diamond cubic Si [Fd-3m], interstitial Nb, charge 0, spin 1/2, about C3v symmetry, nucleus: Si with 4 Si at 2.31 to 2.40 Å and 1 Nb at 2.52 Å, 2.52 Å from the atom with the most spin
functional: r²SCAN on HSE06 geometries
remark: sensitive to the k-mesh
integrated spin magnetization in the atom's Voronoi volume: 0.007 electrons

quartz (silica) [P3₂21], Cu at the Si position, charge +1, spin 2, about C2 symmetry, nucleus: Si with 4 O at 1.60 to 1.65 Å, 3.08 Å from the atom with the most spin, mean of 2 alike
functional: r²SCAN on HSE06 geometries
remark: a lower, rearranged state exists
integrated spin magnetization in the atom's Voronoi volume: -0.001 electrons

4H-silicon carbide, Ni at the Si position, 4H polytype, charge +1, spin 1/2, on the hexagonal site of Si, about Cs symmetry, nucleus: Ni with 4 C at 1.92 to 1.94 Å, part of the defect and with the most spin
functional: HSE06
integrated spin magnetization in the atom's Voronoi volume: 0.784 electrons
Ns↑ − Ns↓ in the atom's PAW sphere: 0.003 electrons
p contribution to the site's PAW-sphere spin magnetisation: 0.033 electrons
d-projected spin magnetization within the atom's PAW sphere: 0.693 electrons

monoclinic HfO2 [P21/c], N on O's site next to interstitial H, charge -1, spin 1/2, on the O site with 3 Hf at a mean 2.08 Å, about C1 symmetry, nucleus: Hf with 7 O at 2.05 to 2.26 Å, 5.71 Å from the atom with the most spin
functional: HSE06
remark: this charge is never the stable one
integrated spin magnetization in the atom's Voronoi volume: 0.011 electrons
Ns↑ − Ns↓ in the atom's PAW sphere: 0.001 electrons
d-projected spin magnetization within the atom's PAW sphere: 0.010 electrons

gallium nitride, interstitial Fe atom, charge +2, spin 2, about Cs symmetry, nucleus: Fe with 3 N at 1.93 to 2.08 Å and 6 Ga at 2.31 to 2.60 Å, part of the defect and with the most spin
functional: r²SCAN on HSE06 geometries
integrated spin magnetization in the atom's Voronoi volume: 3.293 electrons

zinc-blende SiGe [F-43m], P on Si's site next to interstitial H, an ordered alloy, charge +1, spin 1/2, about C3v symmetry, nucleus: H with 1 P at 1.50 Å and 1 Ge at 1.85 Å, part of the defect, 1.85 Å from the atom with the most spin
functional: r²SCAN on HSE06 geometries
remark: this charge is never the stable one
integrated spin magnetization in the atom's Voronoi volume: 0.133 electrons

β-silicon nitride, interstitial Ti atom, charge +1, spin 3/2, about S6 symmetry, nucleus: Si with 4 N at 1.73 to 1.74 Å, 5.75 Å from the atom with the most spin, mean of 6 alike
functional: HSE06
integrated spin magnetization in the atom's Voronoi volume: 0.001 electrons

gallium arsenide, interstitial H atom complexed with a vacant Ga site, charge 0, spin 1, about Cs symmetry, nucleus: Ga with 4 As at 2.45 to 2.47 Å, 2.45 Å from the atom with the most spin, mean of 2 alike
functional: r²SCAN on HSE06 geometries
remark: the ground state is unsure
integrated spin magnetization in the atom's Voronoi volume: 0.018 electrons